First-principles data

With r2SCAN+rVV10 on rev-vdW-DF2 geometries, we obtain for an ordered monolayer of the thiol C10H5F17S (R-SH → RS* + ½ H2, R = 1H,1H,2H,2H-perfluorodecyl) on (110) face of bare tungsten (grafting density 2.36 molecules/nm², 1 per simulation cell) (remark: not checked against measurements) a SAM formation energy per molecule vs the unfunctionalized surface and gas-phase precursor (negative if exothermic) of -3.47 eV and a bare-substrate work function of 5.01 eV. With RPBE on rescaled rev-vdW-DF2 geometries, we obtain for bromine incorporated at one Al lattice site 4.7 Å beneath the Al-terminated (001) surface of CuAl2 (θ) (remark: the same calculation in rev-vdW-DF2 missed its lab check on pure metals) an energy to replace one aluminum atom with bromine, referred to gaseous HBr less half a molecule of H2 and to solid aluminum of 2.45 eV. With HSE06 ΔSCF on r2SCAN+rVV10 geometries, we obtain for a Si atom (bonded to 3 H and N) of intact adsorbed SiH3(NEt2) on Si(100)-p(2×2) (clean, buckled dimers) (adsorbed at a surface density of 0.85 × 10¹⁴ per cm²) (remark: not checked against measurements; at best metastable, as a reacted form is lower) a core-level Si 2p3/2 binding-energy shift (relative to Si bonded to 3 H and N in gaseous SiH3(NEt2)) of -0.29 eV. With optB88-vdW//r2SCAN+rVV10, we obtain for pyrrole adsorbed on methylated a-SiO2 (SiOCH model) with 2.8 Si-CH3 and 1.4 OH per nm² (1.45 nm² supercell) (remark: not checked against measurements; one patch of a glass that a learned potential made; the slab may have a lower form) a molecular ΔE_ads (negative for binding) of -0.81 eV. Calculations on the gas-phase reaction MoOCl4 + B(OH)(OSiH3)2 → Mo(OB(OSiH3)2)(OH)Cl4 (second reactant: a molecular model of boron's hydroxyl; surface modeled: silica) with r2SCAN-D4//ωB97X-D3(BJ) (remark: not checked against measurements) yield a 298 K reaction enthalpy of 44.8 kJ/mol. With transition-state theory on HSE06-D3(BJ)//r2SCAN+rVV10, we obtain for tricarbonyl(trimethylenemethane)ruthenium adsorbed on a full inhibitor layer of ethanol (bound by EtOH + OH* → C2H5O* + H2O; 5.6 per nm²) on Cu2O(100) model of the Cu native oxide, with 5.6 bridging OH sites per nm² (A = 1.43 nm², P = 10 Pa) (remark: not checked against measurements; with estimated vibrations) a base-10 logarithm of the equilibrium fractional coverage of the intact adsorbate at 250 °C, without reactions of -10.3. With r2SCAN, we obtain for an In atom (bonded to 5 O; 2.81 Å from the defect) at an O vacancy holding one H (charge -1; as H on metal; the missing O was bonded to 3 In and 1 Ga; nearest metals Zn at 1.4 Å, In at 1.8 Å, In at 2.3 Å, Ga at 3.0 Å and Ga at 3.5 Å) in amorphous InGaZnO4 of low density (5.53 g/cm³) (remark: such values missed their lab check, which had only other elements; a learned potential made the glass; metals trap two of the electrons, and in HSE06 such forms are almost never as stable as charge +1; includes a lasting rearrangement of the glass; the sign means little, as η is near 1) a C_Q(¹¹⁵In) of -194 MHz and a η (EFG) of 0.96. With HSE06 on r2SCAN geometries, we obtain for an O atom (bonded to 2 In, 1 Ga and 1 Zn; to 1 In and 2 Ga without the defect; 3.83 Å from the defect) at interstitial H (charge -1; as a hydroxyl; nearest metals Ga at 2.4 Å, In at 2.4 Å, In at 2.7 Å, Ga at 2.9 Å and In at 2.9 Å) in a-InGaZnO (In:Ga:Zn = 5:1:3) (remark: such values missed their lab check; a learned potential made the glass; the structure isn't a minimum in HSE06; metals trap two of the electrons, and in HSE06 such forms are almost never as stable as charge +1; includes a lasting rearrangement of the glass) a ¹⁷O QCC (C_Q) of 3.88 MHz. Calculations on Ge in place of one Al atom in the top plane of the Al/Co-terminated CoAl(110) surface with BEEF-vdW on rescaled rev-vdW-DF2 geometries (remark: the same calculation in rev-vdW-DF2 missed its lab check on pure metals) yield a formation energy of substitutional Ge on the Al site (referenced to the elemental solids) of -0.05 eV and an impurity segregation energy, E(this site) − E(same site type 4.1 Å deep) of -0.97 eV. With RPBE//rev-vdW-DF2, we obtain for CH3O* on Cu(111) (surface cell area 0.9 nm²) (remark: the surface itself rearranges; at best metastable in rev-vdW-DF2; a forced packing, past saturation) a mean energy of formation per adspecies at a surface density of 11.1 nm⁻², relative to CH4(g), H2O(g) and H2(g) of 2.63 eV. Calculations on subsurface interstitial O under the Si-terminated NbSi2(10-12) surface (1.0 O atoms/nm², most stable site up to 2.15 Å deep) with rev-vdW-DF2 yield a lowest of the three vibrational frequencies of O (host atoms fixed) of 250 cm^-1, an O vibrational frequency (second highest of three modes, frozen lattice) of 316 cm^-1 and a highest of the three vibrational frequencies of O (host atoms fixed) of 587 cm^-1. Calculations on the electron-attachment-induced fragmentation of vapor-phase NiH2 into NiH⁻ and neutral H with PBE0-D3(BJ)//ωB97X-D3(BJ) (remark: not checked against measurements; a ground state's spin is unsure) yield a thermodynamic threshold energy at 0 K of 1.49 eV.